DFT results

Within r2SCAN, MgBeO2 (Pna2_1, No. 33) (remark: signs depend on the cell's orientation) is found to have a second harmonic generation (SHG) coefficient d33 of -0.98 pm/V, a second harmonic generation (SHG) coefficient d31 of 0.46 pm/V and a second harmonic generation (SHG) coefficient d32 of 0.14 pm/V.